{"formula": "substitutional F at the O site in amorphous InGaZnO4", "case": "O site with Ga–O = 2.02 Å and In–O = 2.11, 2.16, 2.29 Å before defect formation", "xc": "HISS", "remark": "a learned potential made the glass; not checked against measurements; one site in one model", "Fermi level, counted upwards from the conduction band minimum, at which the ion takes two electrons and parts into a neutral O vacancy and a distant ion (charge +1) [eV]": 0.38}
{"formula": "one F atom replacing one O atom in amorphous In-Ga-Zn oxide (In:Ga:Zn atomic ratio 1:3:2)", "case": "site: O, original bonds: O–Ga 1.82 Å, O–Ga 1.83 Å, O–Zn 1.99 Å", "xc": "HSE06 (relaxed in HSE06)", "remark": "a learned potential made the glass; not checked against measurements; one site in one model", "Fermi level, counted upwards from the conduction band minimum, at which the ion takes two electrons and parts into a neutral O vacancy and a distant ion (charge +1) [eV]": -0.09}